[HISS] BaCu2Sb2Se6 in P-1, (010) surface, 6.8 Å film: E_vac − E_VBM = 6.1 eV
[DFT-PBEsol] AlB2-type ZrB2 in P6/mmm, Sb substituting for Zr, 6.25% Sb: average DOS within approximately ±0.4 eV of the Fermi level = 0.115 states/eV per atom